Crystal & Symmetry & Method & V/N [A^3/atom] \\
\hline
GeSe₂Sn & R3m, no. 160 & r²SCAN+rVV10 & 27 \\
Nb₄Ni₄P₄V & I4/m, no. 87 & r²SCAN & 13 \\
Ir₄LaZn & P6̄m2, no. 187 & r²SCAN & 18 \\
C12H16N2O4 & P21/c & r²SCAN+rVV10 & 8 \\
Cl₈PbPu₂ & C2/m, no. 12 & r²SCAN+rVV10 & 30 \\
C₃Cr₂Ge₃Ta₄ & C2/c, no. 15 & r²SCAN & 13 \\
GeSi & P21 & r²SCAN & 21 \\
Fe₂In₃Sr & Cmcm, no. 63 & r²SCAN & 23 \\
Bi₂CoLa₅ & Pbam, no. 55 & r²SCAN+rVV10 & 32 \\
Fe₂O₂₄P₆SbTi₃ & P1, no. 1 & r²SCAN+U & 12 \\
Tl2HgPuCl6 & R3 & r²SCAN+rVV10 & 35 \\
Tl5TaSe6 & C2/m & r²SCAN+rVV10 & 27 \\